First-principles data

crystal, space group, case, method, remark, E_form [eV]
LiCo2, P63/mmc, "neutral Li-on-Co antisite (site 1 of 2), 36-atom cell, Li-rich", r2SCAN, doubtful: it includes the strain energy of another functional's geometry, 0.95
ScIn4AlN6, "Cm, no. 8", "Al_In (q = 0) defect (site 3 of 4), 36-atom cell, from the pure elements", PBE, -, -2.55
Li4NI, "R-3m, no. 166", "H_i (q = 0) defect, 24-atom cell, from the pure elements", PBE, -, 0.54
GeS, "R3m, no. 160", "V_Ge (q = 0) defect, 32-atom cell, Ge-rich", PBEsol, -, 0.56